Calculations on AlH(CH3)2 adsorbed on Al/Ni-terminated NiAl(110) precovered with 1.2 iPr-amd per nm² (1.64 nm² cell, iPr-amd: N,N'-diisopropylacetamidinate) with rev-vdW-DF2 yield a shortest Al–Ni bond length between adsorbate and surface of 2.53 Å, a shortest Al_ads–Al_surf distance of 2.94 Å, a shortest H–Ni bond length between adsorbate and surface of 1.55 Å, a d_Al–C of the adsorbed species of 2.00 Å and a d_Al–H of the adsorbed species of 1.91 Å.
Calculations on AlH2(dmap) adsorbed on Ni(111) (dmap: 1-dimethylamino-2-propoxide) with rev-vdW-DF2 (remark: some starts fell apart, so it may be short-lived) yield a shortest Al–Ni bond length between adsorbate and surface of 2.30 Å, a shortest N–Ni bond length between adsorbate and surface of 2.19 Å, a shortest H–Ni bond length between adsorbate and surface of 1.54 Å, a longest C-C bond length in the adsorbate of 1.54 Å, a d_Al–O of the adsorbed species of 1.71 Å and a d_C–O of the adsorbed species of 1.42 Å.